Relaxed structures from a DFT study of interstitial O near the interface of SiO2 on Si(111)

They can include metastable forms and reference structures, such as a clean host or a free molecule. Learned potentials proposed many of the starting structures, and made any amorphous part.

A periodic cell (H6O86Si182, charge -2), relaxed in r2SCAN:
274
Lattice="11.5491 0 0 0 13.3358 0 -0.2515 0.7446 30.4363" pbc="T T T"
Si 9.548 3.624 0.548
Si 7.603 0.198 0.617
Si 9.584 10.261 0.646
Si 11.436 0.279 0.674
Si 1.963 3.445 0.71
Si 0.035 6.903 0.7
Si 3.758 6.927 0.694
Si 1.856 10.271 0.704
Si 5.604 10.334 0.692
Si 3.784 0.386 0.755
Si 5.678 3.596 0.795
Si 7.621 6.849 0.831
Si 7.591 9.164 1.334
Si 7.649 2.458 1.375
Si 11.464 2.504 1.423
Si 1.85 12.518 1.414
Si 1.9 5.714 1.454
Si 9.617 5.807 1.468
Si 3.752 9.141 1.505
Si 11.49 9.137 1.467
Si 5.674 12.524 1.502
Si 9.535 12.471 1.456
Si 5.659 5.814 1.558
Si 3.824 2.496 1.732
Si 7.619 9.152 3.738
Si 7.648 2.465 3.768
Si 11.476 2.488 3.803
Si 1.876 5.768 3.825
Si 9.591 5.799 3.824
Si 11.478 9.136 3.821
Si 1.851 12.492 3.792
Si 9.547 12.475 3.812
Si 5.686 5.814 3.892
Si 3.774 9.141 3.851
Si 5.692 12.496 3.853
Si 3.795 2.481 4.024
Si 1.828 1.355 4.649
Si 9.557 1.363 4.599
Si 7.644 4.691 4.586
Si 11.493 4.689 4.636
Si 1.849 8.007 4.601
Si 5.714 8.05 4.621
Si 9.537 8.037 4.586
Si 3.761 11.374 4.623
Si 7.622 11.357 4.595
Si 11.477 11.368 4.595
Si 5.745 1.363 4.67
Si 3.779 4.713 4.715
Si 1.838 1.349 7.009
Si 5.733 1.354 7.015
Si 9.558 1.359 6.965
Si -0.058 4.694 6.987
Si 3.784 4.703 7.044
Si 7.645 4.697 6.951
Si 1.857 8.017 6.958
Si 5.717 8.042 6.979
Si 9.549 8.033 6.961
Si 3.772 11.367 6.985
Si 7.634 11.353 6.96
Si 11.476 11.363 6.957
Si 1.84 10.239 7.749
Si 7.648 0.23 7.775
Si 11.459 0.235 7.789
Si 3.783 0.252 7.788
Si 1.851 3.577 7.789
Si 5.731 3.586 7.768
Si 9.557 3.583 7.752
Si 3.786 6.933 7.777
Si 7.631 6.917 7.77
Si 11.48 6.923 7.759
Si 5.706 10.261 7.771
Si 9.557 10.252 7.767
Si 1.856 3.578 10.136
Si 5.741 3.581 10.115
Si 9.561 3.586 10.104
Si -0.054 6.924 10.121
Si 3.79 6.92 10.125
Si 7.635 6.919 10.14
Si 1.836 10.231 10.107
Si 5.712 10.256 10.13
Si 9.562 10.255 10.138
Si 7.642 13.563 10.129
Si 3.785 0.248 10.157
Si 11.456 13.566 10.15
Si 7.657 2.449 10.901
Si -0.083 2.466 10.902
Si 3.805 2.499 10.897
Si 1.868 5.802 10.918
Si 5.702 5.793 10.92
Si 9.573 5.811 10.894
Si 3.772 9.145 10.886
Si 7.64 9.15 10.929
Si 1.843 12.445 10.898
Si 5.715 12.467 10.946
Si -0.082 9.131 10.958
Si 9.534 12.462 10.984
Si -0.08 2.463 13.249
Si 3.823 2.522 13.243
Si 9.596 5.814 13.243
Si 3.768 9.142 13.228
Si 1.834 12.427 13.246
Si 7.676 2.439 13.253
Si 1.884 5.798 13.281
Si 5.701 5.78 13.281
Si -0.094 9.122 13.34
Si 7.647 9.16 13.293
Si 5.721 12.466 13.314
Si 9.505 12.466 13.365
Si 1.891 1.353 13.864
Si 7.678 4.676 13.948
Si 5.721 1.384 14.031
Si -0.043 4.68 14.046
Si 5.701 8.031 13.956
Si 3.775 11.347 14.042
Si 1.872 8.018 14.063
Si 9.517 7.995 14.145
Si -0.115 11.359 14.109
Si 9.581 1.363 14.162
Si 3.777 4.71 14.189
Si 7.593 11.336 14.241
Si 1.94 1.32 16.149
Si 7.712 4.633 16.26
Si 5.696 8.034 16.27
Si 5.746 1.377 16.368
Si -0.003 4.684 16.398
Si 1.885 8.017 16.416
Si 3.75 11.333 16.39
Si 9.483 7.931 16.54
Si 11.375 11.35 16.474
Si 9.609 1.367 16.564
Si 3.788 4.713 16.631
Si 7.568 11.325 16.68
Si 3.819 13.576 17.048
Si 5.812 3.608 17.147
Si 1.776 10.257 17.108
Si 0.088 13.612 17.127
Si 1.841 3.425 17.178
Si 7.447 6.771 17.155
Si -0.037 6.906 17.178
Si 9.632 3.644 17.263
Si 3.859 7.032 17.315
Si 5.569 10.144 17.297
Si 7.61 13.622 17.273
Si 9.492 10.133 17.367
H 3.76 13.622 18.527
O 0.597 0.456 18.687
O 6.137 3.874 18.738
O 6.875 6.462 18.686
O 1.677 10.276 18.737
O 7.321 0.638 18.807
O 1.602 2.971 18.753
O 9.767 3.897 18.888
O 4.122 7.421 18.915
O 5.215 9.826 18.889
O 9.544 9.842 18.984
Si 0.188 6.805 19.511
Si 1.252 1.627 19.618
Si 6.56 5.153 19.642
O 8.259 11.939 19.668
H 1.247 5.825 19.848
Si 4.54 8.699 19.876
O 10.291 6.245 20.059
O 0.619 8.262 20.121
Si 9.529 4.801 20.227
Si 1.62 9.549 20.176
O 2.571 1.065 20.34
Si 8.871 10.617 20.287
O 9.515 0.605 20.43
O 7.945 4.951 20.425
Si 7.889 13.574 20.353
O 3.143 9.161 20.551
O 0.163 1.97 20.743
O 5.319 5.36 20.664
O 7.238 1.649 21.019
O 7.84 9.598 21.016
O 5.554 8.452 21.122
O 1.111 10.643 21.228
O 10.045 10.805 21.383
Si 10.655 0.954 21.465
O 4.834 1.296 21.571
O 10.093 4.157 21.567
O 7.189 12.813 21.679
Si 3.279 1.407 21.766
O -0.088 12.95 21.906
Si 6.653 9.269 22.047
Si -0.13 11.344 21.987
Si 6.326 0.848 22.211
O 2.8 2.92 22.195
Si 5.254 5.45 22.282
O 1.475 6.741 22.557
O 6.696 6.061 22.66
O 5.989 10.549 22.737
O 10.19 1.805 22.779
O 4.019 6.408 22.771
Si 10.499 3.388 22.914
H 0.628 7.025 22.906
O 2.644 13.766 22.919
O 5.215 4.032 23.04
O 0.499 3.654 23.189
O 7.213 8.412 23.343
O 5.526 13.145 23.39
O 6.761 1.898 23.461
Si 2.039 3.415 23.533
O -0.008 10.881 23.528
Si 2.631 6.315 23.615
Si 7.079 6.925 23.948
Si 5.942 11.708 23.87
Si 6.084 3.16 24.099
O 2.578 4.798 24.139
O 9.764 4.039 24.191
Si 2.207 0.733 24.443
O 8.447 6.339 24.629
O 2.235 2.323 24.707
O 0.676 13.612 24.659
O 7.236 4.055 24.819
O 7.295 11.728 24.834
Si 0.689 10.621 24.944
O 4.792 11.2 24.921
H 9.773 13.103 24.881
O 5.839 6.7 25.007
O 2.391 7.178 24.985
O 2.265 10.931 24.996
Si 8.646 4.768 25.063
O 5.044 2.818 25.317
O 0.572 9.049 25.275
O 3.171 13.323 25.505
Si 11.038 13.072 25.607
Si 3.489 11.747 25.654
O -0.059 11.559 26.035
Si 1.478 7.97 26.053
Si 7.5 11.995 26.401
O 9.071 4.674 26.636
Si 5.737 6.292 26.57
O 7.518 13.566 26.808
Si 5.085 3.254 26.857
O 0.355 7.155 26.933
O 8.9 11.311 26.883
O 10.906 13.978 26.94
O 5.748 4.732 26.974
O 4.374 6.847 27.215
O 7.047 7.008 27.158
O 2.466 8.622 27.17
O 6.349 11.32 27.302
O 3.698 11.479 27.255
O 3.626 3.294 27.548
O 5.93 2.177 27.718
O 10.939 3.168 27.81
O 10.618 9.391 27.776
Si 7.296 1.361 27.93
O 1.549 1.748 27.926
O 8.501 2.41 27.853
Si 9.42 3.723 27.887
Si -0.054 1.659 28.021
Si 10.915 7.807 28.042
Si 3.767 8.112 27.984
O 4.892 9.261 28.039
Si 4.994 10.874 28.005
O 9.482 7.06 28.088
Si 9.288 10.287 28.058
O 8.061 9.236 28.249
Si 7.977 7.623 28.278
Si 2.693 2.616 28.657
O 9.233 4.456 29.333
O 7.284 0.72 29.424
O 9.464 11.111 29.442
O 11.066 1.079 29.475
O 0.027 7.634 29.508
O 3.385 7.679 29.492
O 5.055 11.372 29.541
O 3.525 1.568 29.595
O 2.003 3.799 29.559
H 1.622 10.968 29.648
O 7.293 7.21 29.671
H 5.261 4.357 29.751

A periodic cell (H6O86Si182, charge -2), relaxed in r2SCAN:
274
Lattice="11.5491 0 0 0 13.3358 0 -0.2515 0.7446 30.4363" pbc="T T T"
Si 9.527 3.628 0.511
Si 7.592 0.209 0.619
Si 11.42 0.29 0.659
Si 1.948 3.456 0.721
Si 0.022 6.896 0.707
Si 3.729 6.943 0.708
Si 1.847 10.282 0.707
Si 5.596 10.332 0.677
Si 9.579 10.265 0.654
Si 3.769 0.396 0.762
Si 5.663 3.608 0.799
Si 7.609 6.853 0.844
Si 7.584 9.17 1.338
Si 7.638 2.471 1.371
Si 11.444 2.516 1.411
Si 1.834 12.531 1.413
Si 1.886 5.721 1.479
Si 9.604 5.803 1.469
Si 11.485 9.138 1.467
Si 3.743 9.157 1.514
Si 5.662 12.526 1.489
Si 9.526 12.481 1.453
Si 5.64 5.828 1.561
Si 3.811 2.506 1.739
Si 7.617 9.167 3.743
Si 7.645 2.483 3.767
Si 11.469 2.505 3.796
Si 1.872 5.783 3.843
Si 9.588 5.808 3.827
Si 11.478 9.149 3.822
Si 1.845 12.51 3.792
Si 5.689 12.508 3.845
Si 9.544 12.492 3.811
Si 5.679 5.832 3.896
Si 3.773 9.161 3.859
Si 3.792 2.498 4.029
Si 1.822 1.375 4.65
Si 9.554 1.381 4.601
Si 7.639 4.708 4.59
Si 11.489 4.702 4.646
Si 1.849 8.025 4.61
Si 9.536 8.049 4.588
Si 5.712 8.068 4.628
Si 3.758 11.396 4.625
Si 7.62 11.375 4.595
Si 11.475 11.383 4.595
Si 5.745 1.377 4.666
Si 3.778 4.729 4.726
Si 1.841 1.374 7.012
Si 5.738 1.377 7.014
Si 9.561 1.384 6.968
Si -0.054 4.714 6.997
Si 7.648 4.721 6.956
Si 1.863 8.04 6.967
Si 5.722 8.067 6.988
Si 9.555 8.053 6.966
Si 3.777 11.395 6.988
Si 7.639 11.379 6.961
Si 11.48 11.387 6.958
Si 3.79 4.726 7.054
Si 3.788 0.28 7.792
Si 7.652 0.256 7.78
Si 11.464 0.26 7.791
Si 1.859 3.601 7.801
Si 5.737 3.61 7.774
Si 9.56 3.607 7.761
Si -0.062 6.945 7.767
Si 7.636 6.941 7.779
Si 3.792 6.957 7.787
Si 1.846 10.266 7.751
Si 5.712 10.291 7.774
Si 9.562 10.276 7.767
Si 7.653 0.262 10.136
Si 5.754 3.614 10.122
Si 9.571 3.618 10.114
Si -0.039 6.949 10.131
Si 3.803 6.949 10.137
Si 7.646 6.95 10.15
Si 1.849 10.263 10.108
Si 5.726 10.294 10.134
Si 9.575 10.287 10.138
Si -0.08 0.263 10.153
Si 3.798 0.284 10.163
Si 1.873 3.609 10.15
Si -0.07 2.499 10.907
Si 3.824 2.532 10.915
Si 7.667 2.484 10.914
Si 1.886 5.831 10.939
Si 5.716 5.823 10.937
Si 9.585 5.843 10.907
Si 3.788 9.18 10.884
Si 7.652 9.185 10.93
Si 1.857 12.478 10.899
Si -0.068 9.161 10.955
Si 5.728 12.506 10.959
Si 9.547 12.496 10.986
Si 3.789 9.182 13.222
Si 1.855 12.467 13.248
Si -0.057 2.507 13.251
Si 7.694 2.488 13.267
Si 3.851 2.562 13.267
Si 1.907 5.83 13.306
Si 5.722 5.814 13.301
Si 9.615 5.85 13.256
Si -0.074 9.154 13.333
Si 7.668 9.194 13.295
Si 5.735 12.515 13.332
Si 9.529 12.514 13.367
Si 1.913 1.393 13.866
Si 7.701 4.719 13.983
Si 5.719 8.072 13.957
Si 3.792 11.382 14.05
Si 5.751 1.431 14.074
Si -0.027 4.717 14.067
Si 1.897 8.062 14.059
Si -0.093 11.391 14.094
Si 9.602 1.415 14.162
Si 3.805 4.745 14.229
Si 9.537 8.036 14.15
Si 7.616 11.379 14.228
Si 1.958 1.375 16.151
Si 7.767 4.686 16.3
Si 5.725 8.071 16.268
Si 5.763 1.456 16.428
Si 0.01 4.741 16.416
Si 1.911 8.064 16.404
Si 3.765 11.376 16.4
Si 9.521 7.962 16.541
Si 11.403 11.389 16.453
Si 9.643 1.471 16.56
Si 3.824 4.746 16.685
Si 7.582 11.367 16.66
Si 1.794 10.294 17.124
Si 3.832 13.619 17.053
Si 0.092 13.651 17.09
Si 1.846 3.477 17.192
Si 5.881 3.693 17.237
Si 7.481 6.827 17.174
Si 0.008 6.959 17.181
Si 7.662 13.686 17.233
Si 3.879 7.075 17.307
Si 5.583 10.179 17.295
Si 9.522 10.174 17.332
Si 9.671 3.736 17.391
H 3.76 13.645 18.532
O 0.575 0.465 18.659
O 6.86 6.553 18.682
O 1.565 2.99 18.751
O 6.287 3.939 18.817
O 1.674 10.313 18.751
O 7.501 0.592 18.85
O 4.133 7.474 18.902
O 5.256 9.867 18.899
O 9.783 3.953 18.977
O 9.583 9.938 18.97
Si 0.122 6.803 19.52
Si 1.205 1.64 19.595
Si 6.651 5.275 19.714
H 1.194 5.831 19.849
O 10.19 6.288 19.858
Si 4.549 8.737 19.867
O 8.007 11.69 20.027
O 0.621 8.272 20.097
Si 1.62 9.539 20.174
Si 8.085 13.3 20.217
O 2.556 1.082 20.286
Si 8.924 10.407 20.379
Si 9.601 4.743 20.53
O 7.991 5.207 20.542
O 3.159 9.196 20.542
O 9.589 13.751 20.473
O 5.305 5.435 20.635
O 0.144 1.934 20.746
O 5.549 8.495 21.134
O 7.993 9.284 21.067
O 9.301 3.274 21.349
O 1.134 10.611 21.262
O 10.065 10.775 21.432
O 7.175 13.703 21.451
Si 10.68 0.94 21.563
O 4.77 1.385 21.556
Si 3.17 1.452 21.73
O 10.678 4.979 21.833
O -0.029 12.91 21.906
Si -0.09 11.318 22.025
Si 6.715 9.183 22.052
O 2.693 2.923 22.187
Si 5.104 5.537 22.242
Si 6.029 0.876 22.417
H 0.378 5.901 22.355
O 1.144 6.512 22.599
O 6.272 10.655 22.579
Si 10.342 3.465 22.665
O 6.517 6.167 22.691
O 3.801 6.401 22.695
O 10.248 1.703 22.886
O 2.683 13.729 22.868
O 5.095 4.104 23.001
O 0.366 3.434 23.273
O 6.603 2.017 23.385
O 5.548 13.005 23.364
Si 2.394 6.214 23.541
O 7.081 8.452 23.47
Si 1.897 3.348 23.56
O -0.023 10.864 23.567
Si 6.006 11.567 23.881
Si 6.97 6.927 24.014
Si 5.964 3.303 24.091
O 9.613 4.001 24.061
O 2.474 4.725 24.154
Si 2.256 0.668 24.412
O 8.361 6.358 24.631
O 2.292 2.244 24.695
O 0.754 13.507 24.669
O 7.141 4.124 24.798
O 4.798 11.021 24.806
O 2.295 7.145 24.899
O 7.312 11.713 24.851
H 9.821 13.054 24.866
Si 8.613 4.769 24.986
Si 0.673 10.576 24.977
O 2.265 10.841 24.973
O 5.741 6.68 25.077
O 4.981 2.863 25.311
O 0.503 9.026 25.33
O 3.29 13.217 25.384
Si 3.516 11.631 25.583
Si 11.077 13.044 25.604
Si 1.428 7.903 26.014
O -0.033 11.537 26.077
Si 7.523 11.952 26.434
O 9.042 4.656 26.57
Si 5.706 6.253 26.635
O 7.512 13.519 26.828
Si 5.061 3.242 26.87
O 0.333 7.096 26.941
O 8.92 11.269 26.892
O 10.922 13.977 26.914
O 5.775 4.689 27.03
O 2.455 8.546 27.116
O 7.013 7.004 27.183
O 3.738 11.408 27.182
O 4.341 6.75 27.322
O 6.354 11.236 27.268
O 3.61 3.304 27.566
O 5.884 2.104 27.671
O 8.457 2.413 27.805
O 10.904 3.165 27.787
Si 9.385 3.725 27.834
O 10.625 9.353 27.811
Si 7.277 1.346 27.92
O 1.532 1.764 27.933
Si -0.072 1.666 28.005
Si 10.908 7.759 28.05
Si 3.719 8.063 27.99
O 4.87 9.195 28.025
Si 5.001 10.802 27.988
O 9.464 7.032 28.094
Si 9.303 10.253 28.081
Si 7.965 7.604 28.293
O 8.063 9.218 28.272
Si 2.671 2.631 28.67
O 9.194 4.444 29.295
O 7.276 0.733 29.423
O 9.464 11.106 29.448
O 11.041 1.083 29.459
O 0.016 7.582 29.518
O 3.304 7.717 29.513
O 5.055 11.33 29.512
O 3.505 1.582 29.604
O 1.985 3.818 29.568
O 7.282 7.199 29.689
H 1.62 10.977 29.652
H 5.244 4.369 29.755

A periodic cell (H6O86Si182, charge -2), relaxed in r2SCAN:
274
Lattice="11.5491 0 0 0 13.3358 0 -0.2515 0.7446 30.4363" pbc="T T T"
Si 9.564 3.643 0.558
Si 7.63 0.197 0.708
Si 11.414 0.254 0.685
Si 1.954 3.424 0.722
Si 0.039 6.904 0.731
Si 3.758 6.948 0.739
Si 9.556 10.23 0.699
Si 1.841 10.265 0.725
Si 5.582 10.332 0.708
Si 3.776 0.366 0.799
Si 5.671 3.593 0.806
Si 7.627 6.871 0.861
Si 7.656 2.473 1.386
Si 11.455 2.486 1.429
Si 7.56 9.168 1.389
Si 1.835 12.508 1.435
Si 1.902 5.701 1.46
Si 9.617 5.814 1.492
Si 11.48 9.13 1.499
Si 3.736 9.153 1.55
Si 9.542 12.442 1.514
Si 5.673 12.518 1.523
Si 5.663 5.814 1.563
Si 3.819 2.489 1.745
Si 7.642 2.466 3.78
Si 11.463 2.471 3.808
Si 1.867 5.754 3.83
Si 9.581 5.793 3.842
Si 7.595 9.148 3.776
Si 11.465 9.129 3.846
Si 1.833 12.482 3.808
Si 5.676 5.808 3.898
Si 3.758 9.142 3.883
Si 5.679 12.486 3.868
Si 9.542 12.457 3.856
Si 3.783 2.473 4.035
Si 9.545 1.353 4.613
Si 7.632 4.687 4.598
Si 11.483 4.675 4.638
Si 1.835 7.994 4.609
Si 5.693 8.04 4.641
Si 9.52 8.03 4.597
Si 3.747 11.374 4.638
Si 7.604 11.351 4.614
Si 11.471 11.355 4.625
Si 1.815 1.345 4.657
Si 5.736 1.356 4.673
Si 3.769 4.704 4.72
Si 1.821 1.333 7.013
Si 5.718 1.341 7.016
Si 9.541 1.344 6.975
Si 3.767 4.691 7.046
Si 7.627 4.686 6.957
Si 11.474 4.676 6.985
Si 1.837 8.003 6.958
Si 5.693 8.031 6.993
Si 9.526 8.023 6.963
Si 7.61 11.343 6.964
Si 3.756 11.36 6.99
Si 11.463 11.35 6.976
Si 11.456 6.909 7.743
Si 1.829 10.227 7.746
Si 3.767 0.239 7.791
Si 7.629 0.214 7.779
Si 11.444 0.221 7.799
Si 1.834 3.56 7.785
Si 5.712 3.572 7.763
Si 9.538 3.568 7.751
Si 3.761 6.92 7.777
Si 7.609 6.907 7.769
Si 9.531 10.245 7.757
Si 5.684 10.254 7.776
Si 1.833 3.555 10.128
Si 5.717 3.563 10.104
Si 9.535 3.565 10.098
Si 3.758 6.906 10.118
Si 7.605 6.907 10.13
Si 11.463 6.91 10.095
Si 1.825 10.218 10.093
Si 9.526 10.249 10.114
Si 5.687 10.25 10.131
Si 7.619 13.537 10.128
Si 11.439 13.546 10.16
Si 3.765 13.565 10.156
Si 7.628 2.42 10.881
Si 11.441 2.448 10.896
Si 3.785 2.476 10.886
Si 1.829 5.782 10.886
Si 5.67 5.778 10.894
Si 9.545 5.795 10.868
Si 3.755 9.13 10.883
Si 7.611 9.139 10.913
Si 11.436 9.132 10.892
Si 1.827 12.422 10.904
Si 9.513 12.444 10.99
Si 5.691 12.458 10.964
Si -0.107 2.444 13.239
Si 7.64 2.403 13.224
Si 3.799 2.499 13.227
Si 1.826 5.778 13.234
Si 5.659 5.758 13.241
Si 9.552 5.793 13.206
Si 3.754 9.114 13.22
Si 11.417 9.131 13.244
Si 7.609 9.137 13.271
Si 1.827 12.394 13.256
Si 5.688 12.462 13.341
Si 9.49 12.444 13.376
Si 1.868 1.329 13.838
Si 7.631 4.637 13.871
Si 1.801 8.015 13.944
Si -0.098 4.664 14.025
Si 5.681 7.993 13.959
Si 9.549 1.35 14.146
Si 5.694 1.385 14.077
Si 3.722 4.694 14.121
Si 9.512 7.995 14.06
Si 3.764 11.306 14.075
Si 11.423 11.331 14.111
Si 7.565 11.311 14.224
Si 1.916 1.294 16.12
Si 7.657 4.623 16.159
Si 5.692 7.931 16.271
Si 1.793 8.013 16.256
Si 5.696 1.463 16.441
Si -0.09 4.671 16.378
Si 9.508 7.941 16.423
Si 3.767 11.27 16.434
Si 9.579 1.377 16.55
Si 3.687 4.72 16.524
Si 11.388 11.312 16.491
Si 7.496 11.265 16.652
Si 3.797 13.542 17.034
Si 1.772 3.42 17.097
Si 7.565 6.75 17.061
Si 3.708 7.038 17.15
Si 1.791 10.192 17.128
Si 0.059 13.585 17.077
Si 5.732 3.775 17.167
Si -0.061 6.895 17.151
Si 7.571 13.599 17.185
Si 9.514 3.668 17.251
Si 9.471 10.121 17.304
Si 5.543 9.987 17.37
H 3.7 13.591 18.511
O 7.477 6.334 18.601
O 0.592 13.768 18.642
O 1.511 2.995 18.689
O 5.942 4.263 18.694
O 3.604 7.588 18.658
O 7.411 0.473 18.815
O 1.792 10.129 18.752
O 9.515 3.942 18.875
O 5.31 9.564 18.932
O 9.501 9.842 18.938
Si 1.211 1.644 19.53
Si 0.12 6.768 19.509
Si 6.362 5.509 19.763
H 1.139 5.75 19.855
O 5.56 6.943 19.898
Si 4.659 8.326 19.933
O 10.204 6.26 20.05
O 0.574 8.216 20.119
O 8.003 11.616 20.095
Si 9.311 4.89 20.209
Si 1.751 9.359 20.181
Si 8.046 13.22 20.164
O 2.564 1.166 20.273
O 9.569 13.718 20.316
Si 8.93 10.315 20.38
O 7.765 5.056 20.581
O 3.198 8.858 20.626
O 0.116 1.909 20.679
O 5.281 4.788 20.948
O 8.052 9.22 21.156
O 1.241 10.532 21.207
O 10.16 10.704 21.337
Si 10.675 0.845 21.393
O 5.45 8.828 21.399
O 7.23 13.768 21.415
O 4.8 1.445 21.535
O 9.982 4.113 21.473
Si 3.206 1.55 21.695
O -0.038 12.868 21.843
Si 0 11.243 21.926
O 2.75 3.041 22.152
Si 6.759 9.25 22.155
Si 6.075 0.947 22.375
Si 5.123 5.341 22.416
O 10.015 1.709 22.606
O 1.361 6.977 22.634
O 6.601 10.769 22.741
Si 10.364 3.304 22.792
O 6.534 6.065 22.759
O 3.883 6.361 22.78
O 2.683 13.854 22.848
H 0.591 7.404 23.012
O 0.375 3.375 23.134
O 6.676 2.118 23.299
O 5.612 13.1 23.355
Si 1.922 3.433 23.498
O 4.996 4.141 23.526
O 7.152 8.421 23.535
O 0.08 10.856 23.494
Si 2.506 6.385 23.616
Si 6.131 11.7 23.939
Si 6.993 6.901 24.029
O 9.663 3.956 24.093
O 2.228 4.874 24.093
Si 6.035 3.201 24.293
Si 2.272 0.772 24.398
O 8.391 6.285 24.639
O 0.749 13.65 24.648
O 2.317 2.364 24.659
O 4.893 11.149 24.827
H 9.861 13.082 24.815
Si 0.77 10.609 24.914
O 2.354 10.902 24.939
O 7.256 3.976 24.992
O 2.431 7.182 25.047
O 7.381 11.931 24.953
Si 8.667 4.736 25.07
O 5.786 6.687 25.124
O 0.617 9.054 25.29
O 3.287 13.302 25.368
O 5.2 2.519 25.511
Si 3.581 11.722 25.571
Si 11.105 13.073 25.576
O 0.037 11.57 25.994
Si 1.516 7.983 26.094
Si 7.574 12.104 26.533
O 9.219 4.673 26.604
Si 5.705 6.225 26.662
O 7.55 13.671 26.909
O 10.898 13.964 26.909
Si 5.075 3.142 26.993
O 5.645 4.651 26.995
O 0.391 7.178 26.973
O 8.976 11.406 26.961
O 7.077 6.82 27.245
O 2.508 8.655 27.193
O 3.788 11.498 27.172
O 4.386 6.816 27.361
O 6.407 11.381 27.364
O 3.571 3.178 27.553
O 10.646 9.411 27.796
O 8.464 2.525 27.913
O 10.959 3.121 27.857
Si 9.476 3.765 27.91
Si -0.08 1.596 28.049
O 1.524 1.644 27.98
O 5.909 2.179 27.986
Si 3.797 8.145 28.025
O 4.949 9.274 27.988
Si 5.034 10.887 28.006
Si 7.325 1.423 28.072
O 9.514 7.071 28.102
Si 10.942 7.825 28.073
O 8.06 9.213 28.058
Si 9.294 10.274 28.063
Si 7.997 7.608 28.261
Si 2.654 2.54 28.699
O 9.306 4.528 29.341
O 10.998 0.999 29.481
O 0.041 7.656 29.539
O 3.39 7.802 29.542
O 9.39 11.018 29.492
O 5.014 11.353 29.549
O 7.412 14.039 29.513
O 3.506 1.514 29.631
O 1.976 3.747 29.571
O 7.328 7.322 29.688
H 1.613 10.952 29.67
H 5.247 4.361 29.762
